Crystal	Space group	Functional	Magnetisation [T]
Tl3TiBr6	P21/c	r²SCAN+U+rVV10	0.036